First-principles data

1. clean (111) surface of copper in comparison with amorphous HfO₂ bearing 6.7 OH per square nanometer, initial uptake of (cyclopentadienyl)tris(dimethylamido)hafnium after the inhibitor diethyl sulfide (100 Pa; a full layer wherever it stays), precursor at 10 Pa: transition-state theory on r2SCAN+rVV10 (no better than guessing on published processes) (remark: this method missed its lab check on sticking probabilities; first steps on ideal surfaces, not a film's selectivity; one patch of a glass that a learned potential made; this approach missed its lab check on selectivity; uptake on Cu(111) is rough) log10[uptake rate on Cu(111) / uptake rate on HfO₂] at 150 °C 0.0, log10[uptake rate on Cu(111) / uptake rate on HfO₂] at 250 °C -12.5, log10[uptake rate on Cu(111) / uptake rate on HfO₂] at 350 °C -0.8